- Co7Al in Fm-3m, cubic, biaxial ε_∥ = +1.6%, (001) plane: AM05 total magnetic moment per atom 1.34 Bohr magnetons per atom
- SrCrF6 in Fm-3m: MS-B86bl total magnetic moment per atom 0.25 Bohr magnetons per atom
- Pr2ZnSi in P4/mmm: LDA total magnetic moment per atom 1.08 Bohr magnetons per atom
- Cr3Pt13 in Amm2, orthorhombic: HSE06 (remark: not the ground state) total magnetic moment per atom 0.56 Bohr magnetons per atom
- BaScRhO6 in P-31c, trigonal, -3% (0001) biaxial strain, out-of-plane dimension fixed: HSE06 total magnetic moment per atom 0.22 Bohr magnetons per atom
- CoNiAgAl3 in P4mm, tetragonal: PBEsol+SOC total magnetic moment per atom 0.08 Bohr magnetons per atom
- LuCo in R-3m, rhombohedral: HSE06 total magnetic moment per atom 0.80 Bohr magnetons per atom
- CoCuAuAgSn4 in Cm, monoclinic: HSE06 total magnetic moment per atom 0.15 Bohr magnetons per atom
- W2FePt9 in P4/mmm: r²SCAN+rVV10 total magnetic moment per atom 0.17 Bohr magnetons per atom
- ReNiSn in F-43m, cubic: MS-PBEl total magnetic moment per atom 0.80 Bohr magnetons per atom
- BaFeS2O8 in P-3m1, trigonal, uniaxially strained by +1.5% along [0001], zero transverse strain: HSE06 total magnetic moment per atom 0.33 Bohr magnetons per atom
- MnPt9Au2 in P4/mmm, tetragonal: r²SCAN total magnetic moment per atom 0.44 Bohr magnetons per atom
- Y3CoZn2 in P4/mmm, tetragonal: optPBE-vdW total magnetic moment per atom 0.07 Bohr magnetons per atom
- VMn3Se6 in R-3, rhombohedral, biaxial ε_∥ = +1.6%, (0001) plane: PBEsol total magnetic moment per atom 0.98 Bohr magnetons per atom
- MnIrPt6 in I4/mmm, tetragonal: HSE06 total magnetic moment per atom 0.00 Bohr magnetons per atom
- paramelaconite (Cu4O3), [100] axis strained uniaxially by +0.75%: HSE06 total magnetic moment per atom 0.29 Bohr magnetons per atom
- TiMnO4 in P21/c, monoclinic, biaxial ε_∥ = -1%, (001) plane: r²SCAN total magnetic moment per atom 0.00 Bohr magnetons per atom
- CoTa in Pm-3m, cubic: SCAN (remark: not the ground state) total magnetic moment per atom 0.95 Bohr magnetons per atom
- ZrHfCrC in P-6m2, hexagonal, in the ZrWCrC lattice: PBEsol total magnetic moment per atom 0.00 Bohr magnetons per atom
- CaLaGdCu6 in P6/mmm, hexagonal: HSE06 total magnetic moment per atom 0.86 Bohr magnetons per atom
- Cr2Pt9Cu in P4/mmm: r²SCAN total magnetic moment per atom 0.47 Bohr magnetons per atom
- CoCu3Al3 in R3m, rhombohedral: r²SCAN+rVV10 total magnetic moment per atom 0.15 Bohr magnetons per atom
- Mo4CoRh in F-43m: LDA total magnetic moment per atom 0.13 Bohr magnetons per atom
- FeNbF6 in Fm-3m, cubic, FM ordering: PBEsol total magnetic moment per atom 0.38 Bohr magnetons per atom